Calculated properties

Q: What does LDA give for the (0001) facet of WPb2 [#180] (7.6-Å-thick slab)?
A: The DOS near E_F (about ±0.2 eV) is 1.327 states/eV per atom.

Task: estimate the GGA-PBEsol result for a neutral Nb vacancy in sulvanite Cu3NbS4 [P-43m] (32-atom cell).
Answer: computed max. energy gap near E_F 1.101 eV and computed E_gap (HOMO-LUMO) 0.000 eV